Simulation summary

Task: estimate the HSE06 (partly with r²SCAN force constants) + T-matrix and Boltzmann transport result for Ca_Si in 4H-SiC in P6₃mc (4H phase, silicon k position, q = -2, orientation-averaged, no scattering by free electrons or holes) (remark: the same calculation in r2SCAN missed its lab check on dopants that give free carriers; the defect's scattering is probably a little low; rough, as it's largely extrapolated to long waves; from a small supercell, whose images affect the defect strongly).
Answer: phonon heat conductivity for 1 × 10²¹ defects per cubic centimeter at room temperature 74.9 W m-1 K-1